First-principles data

InP [F-43m], recoiling P atom, bonded to 4 In, 144-atom cell at 0 K, kicked about 3° off [110], 33° from pointing at a bonded neighbour, on a line that passes 0.2 Å from the P atom 4.2 Å ahead
functional: r²SCAN molecular dynamics
remark: not checked against measurements
excess energy of the relaxed damaged cell over the undamaged cell following a recoil of 17.2 eV: 5.38 eV

aqueous [WO(C2O4)3]²⁻ ion, pentagonal bipyramidal, singlet, ligand bound by 6 carboxyl O; ligand, in any protonation state: oxalate
functional: B3LYP-D4/C-PCM with 12 explicit outer waters
mean length of the W–O bonds to the ligand's carboxyl donors: 2.079 angstrom
mean W=O distance: 1.700 angstrom
number of solute–outer water hydrogen bonds with the solute as donor: 0.00
no. of H-bonds accepted from outer H₂O: 6

Si vacancy with added 4 H near the interface of SiO2 on the polar faces of 4H-SiC, 0.7 Å into the 4H-SiC from interface 1, the Si face, (0001), of 4H-SiC against SiO2
functional: HSE06
remark: one site in one model
total spin magnetisation in charge state 0: 0.00 Bohr magnetons

Si2Cl6* → SiCl2SiCl3* + Cl* on the Si-terminated NiSi2(111) surface with 5.2 CO/nm² preadsorbed, 1.15 nm² cell
functional: rev-vdW-DF2
remark: this method missed its lab check on clean surfaces' barriers; the surface itself rearranges
barrier height from the adsorbed reactant to the transition state: 0.87 eV
energy of the activated complex relative to the reactant in the gas phase: 0.26 eV
transition-state energy relative to that on the clean surface, both referenced to the gas phase: 0.12 eV

Si(100)-(2×1):Br with one Br per dimer atom, etch step (*Si)2(*SiBr)SiBr + H2O(g) + H2O(g) → (*Si)2(*SiBr)Si(OH) + HBr(g) + H2O(g) (H2O replacing Br, with a second H2O as the proton's relay), 1.18 nm² cell
functional: HSE06-D3(BJ)//r²SCAN+rVV10
remark: its k-points omit Γ, so the gap may be too wide
calculated E_gap (thin slab, incl. surface states, before reaction): 1.93 eV
highest occupied level of the slab relative to the vacuum level before reaction: -6.26 eV
energy of the lowest unoccupied state of the initial slab, referenced to vacuum: -4.33 eV
calculated band gap Eg of the thin slab after reaction (surface states included, any gas-phase product removed): 1.92 eV
vacuum-referenced energy of the slab's highest occupied state after reaction and desorption of any volatile product: -6.27 eV
lowest unoccupied eigenvalue of the reacted slab, referenced to the vacuum level, with no gas-phase products present: -4.34 eV

the aqueous cleavage of the Al-N bond of AlF2(H2O)-NHAl(OH)2(H2O) (a cluster model of AlN) by acid hydrolysis with H3O⁺, 3 further explicit waters, etchant at 1 mol/L, hydrolysis
functional: r²SCAN-D4/SMD//B3LYP-D4
remark: this method missed its lab check; the metal has fewer neighbors than in many solids, so may react far more easily than its film; the metal may hold too few waters; ωB97M-V's barriers on metals are below measured ones; forms with a further bridge, which can be much lower, were left out
Gibbs free energy barrier at 25 °C (largest rise from the reactants or any preceding minimum): 64.7 kJ mol⁻¹
log10(k_Eyring/s⁻¹) per bond at 25 °C with 1 mol/L etchant: 1.5

gaseous Pd(C11H5F6N2)(acac) (C11H5F6N2 has SMILES FC(F)(F)c1cc(C(F)(F)F)c(-c2ccccn2)[n-]1), from the crystal with space group P-1, 2 formula units per primitive cell
functional: rev-vdW-DF2
dipole moment μ: 7.98 D
lowest vibrational frequency in the harmonic approximation: 18 1/cm
mean Pd–O bond distance: 1.989 angstrom
mean Pd–N bond distance: 2.009 angstrom

bare (100) facet of TiN, etch step O2(g) → 2 O (each on 1 Ti) (O2 breaking its O-O bond), 1.16 nm² cell
functional: r²SCAN+rVV10
O-O distance at the transition state, a bond that the reaction breaks: 1.60 angstrom
minimum possible magnitude of the TS imaginary frequency: 1113 1/cm

Ti-alloyed polar Pca2₁ HfO2 with Ti on 12.5% of cation sites, clamped to the polar phase's (111) plane at +2% biaxial strain, in its own lowest orientation, one quasi-random Hf28Ti4O64 cell
functional: LDA
remark: not checked against measurements
total energy difference with respect to the Pca2_1 ferroelectric film: 0.0 meV per formula unit

hydroxylated (-111) surface of monoclinic ZrO2 with 4.5 bridging OH groups per nm², Si atom (bonded to 3 H and Si, and to 2 O of the surface) of intact adsorbed Si2H6, coverage 0.75 per nm²
functional: r²SCAN ΔSCF on r²SCAN+rVV10 geometries
remark: not checked against measurements; a bond of the surface opens
Si 2p3/2 core-level shift with respect to Si bound to 3 H and another Si in gaseous Si2H6: -1.62 eV
initial-state Si 2p3/2 CLS vs. Si with 3 H and one Si as nearest neighbors in Si2H6 vapor: 0.03 eV
relaxation contribution to the Si 2p3/2 chemical shift, referenced to silicon bonded to 3 H and one Si in the free Si2H6 molecule: -1.65 eV

the reaction CHOH* → CH* + OH* on Ir(100)
functional: r²SCAN+rVV10//rev-vdW-DF2
remark: not checked against measurements
reaction energy E_rxn, non-interacting separate adsorbates: -1.03 eV

SiH3N(CH3)2 on the Si-terminated CoSi2(111) surface with a precoverage of 3.4 EtCp per nm², 1.49 nm² cell
functional: r²SCAN+rVV10//rev-vdW-DF2
remark: the same calculation in rev-vdW-DF2 missed its lab check on clean surfaces; the layer has a lower arrangement that the search missed; the clean surface's cell may differ in width; it binds differently on the clean surface
adsorption energy relative to that on the clean surface (positive = destabilized): 0.73 eV

Cl migration from adsorbed ZrCl4 to adsorbed Al(N(CH3)2)2 to give Al(N(CH3)2)2Cl* + ZrCl3* on Al-terminated D023-ZrAl3(110)
functional: harmonic transition-state theory on r²SCAN+rVV10//rev-vdW-DF2
remark: the same calculation in rev-vdW-DF2 missed its lab check on barriers
base-10 logarithm of the per-site forward rate constant in s⁻¹ at 200 °C and unit coverages: 4.0
base-10 logarithm of the per-site forward rate constant in s⁻¹ at 300 °C and unit coverages: 5.3
base-10 logarithm of the per-site forward rate constant in s⁻¹ at 400 °C and unit coverages: 6.3
log10 kb (s⁻¹ per site, unit coverages) at 300 °C: 9.1

reaction SiH3N(CH3)2 + CH3SH → SiH2(N(CH3)2)(SCH3) + H2 in the gas phase
functional: ωB97X-D3(BJ)
entropy of activation at 298 K and 1 bar (singlet pathway, from separated reactants): -170.5 J/(mol K)
zero-point energy correction to the activation enthalpy from separated reactants (singlet pathway): -2.0 kJ mol⁻¹

reaction Rh(cod)(Cp)* → Rh(cod)* + (Cp)* on Rh(211) precovered with 7.9 NH per nm², 1.78 nm² cell, cod: 1,5-cyclooctadiene
functional: harmonic transition-state theory on RPBE//rev-vdW-DF2
remark: may be too fast, as any rise to the separated fragments isn't counted; the reactant is unbound in this method, so this means little
lg(k_fwd/s⁻¹) at 200 °C: -25.4
lg(k_fwd/s⁻¹) at 300 °C: -18.8
lg(k_fwd/s⁻¹) at 400 °C: -14.2

4-atom Sn cluster on bare C54-TiSi2(001), unreacted with the surface
functional: RPBE
remark: the same calculation in r2SCAN+rVV10 missed its lab check; the thin slab distorts; the surface is metastable, as it has a lower form
flat-lying to heaped or upright conversion energy: 1.06 eV